First-principles data

* Mo(PF3) on the Mo/Si-terminated (110) surface of tetragonal MoSi2: RPBE//rev-vdW-DF2 (remark: the same calculation in rev-vdW-DF2 missed its lab check; a ligand is bound by another atom than usual) formation energy ΔEf with respect to solid molybdenum and gaseous HF, PH3 and H2 -0.35 eV
* H_i close to the Si(111)–Si3N4 boundary, position 0.6 Å into a-Si3N4 from interface 1, 1 N nearest neighbours at charge +1, 1 Si nearest neighbours at charge -1, EF at the top of the Si valence band, chemical potential set by H2 molecules: HSE06 (remark: one site in one model; not checked against measurements) E^f (q = +1) -0.42 eV, E^f (q = -1) 1.82 eV
* CH3C(CH2)NCH adsorbed on Ni/Si-terminated NiSi(010) (axes b < a < c): r2SCAN+rVV10//rev-vdW-DF2 (remark: the same calculation in rev-vdW-DF2 missed its lab check) E_form (ref. CH4(g), NH3(g), H2(g)) 3.31 eV
* interstitial Ga near the interface of amorphous HfO2 on amorphous InGaZn4O7, 4.0 Å into the amorphous InGaZn4O7 from interface 2, bonded to 5 O at charge +3, Fermi level at the VBM of amorphous InGaZn4O7, against α-Ga: r2SCAN (remark: one site in one model; includes a wider rearrangement of the stack; not converged with the cell's size; not checked against measurements) E^f (q = +3) -6.11 eV
* IrCp adsorbed on Ir(100): rev-vdW-DF2 (remark: this method missed its lab check) E_f [reference phases: Ir(s), CH4(g), H2(g)] 3.89 eV
* SiHF adsorbed on Si-terminated HfSi(210) (axes b < c < a): rev-vdW-DF2 (remark: this method missed its lab check) E_form (ref. HF(g), SiH4(g), H2(g)) -1.77 eV
* Rh(C2H4)2Cp adsorbed on Rh(111) precovered with 7.6 CO per nm², simulation cell of 1.57 nm² in the surface plane: optB88-vdW//rev-vdW-DF2 (remark: the same calculation in rev-vdW-DF2 missed its lab check on clean surfaces) formation energy (against Rh(C2H4)2Cp(g)) -2.16 eV, change in adsorption energy relative to the clean surface (positive = weaker binding) -0.78 eV
* AlH3F* on Al/Ru-terminated RuAl(110): RPBE//rev-vdW-DF2 (remark: the same calculation in rev-vdW-DF2 missed its lab check) E_f [reference phases: Al(s), HF(g), H2(g)] -3.16 eV
* H interstitial near the interface of a-Al2O3 and the (-201) face of β-phase Ga2O3, 4.2 Å into the amorphous Al2O3 from interface 2, bonded to 1 O at charge +1, bonded to 2 Al at charge -1, Fermi level at the VBM of β-Ga2O3, against H2 molecules: HISS (remark: one site in one model; not checked against measurements) E^f (q = +1) -4.74 eV, E^f (q = 0) 2.48 eV
* oxygen vacancy (V_O) in the vicinity of the β-Ga2O3(010)/amorphous SiO2 interface, 0.4 Å into the amorphous SiO2 from interface 1, at a site bonded to 2 Ga + 1 Si, Fermi level at the VBM of β-Ga2O3, against O2 molecules: HISS (remark: one site in one model; not checked against measurements) E^f (q = 0) 4.89 eV
* Ga on Al's site near the interface of amorphous Al2O3 on amorphous In3GaZn2O8, 2.3 Å into the amorphous Al2O3 from interface 2, at a site bonded to 4 O, Fermi level at the VBM of amorphous In3GaZn2O8, against α-Ga and fcc Al: r2SCAN (remark: one site in one model; not checked against measurements) E^f (q = 0) 3.10 eV
* IrCl(CO) adsorbed on an IrSi(011) slab (axes b < a < c), Si-terminated and precovered with 2.5 Cl per nm², simulation cell of 1.57 nm² in the surface plane: rev-vdW-DF2 (remark: this method missed its lab check on clean surfaces; an adsorbed state may be short-lived) formation energy with Ir(s), CH4(g), H2O(g), HCl(g) and H2(g) as reference species 0.49 eV, change in adsorption energy relative to the clean surface (positive = weaker binding) 0.06 eV